B1WC predicts that Ba2AgAuO4 [C2/m, no. 12] (remark: doubtful: the cell and its end members may not have kept one structure) has a mixing energy relative to BaAuO2 and BaAgO2 in the C2/m structure of 54.67 meV atom⁻¹.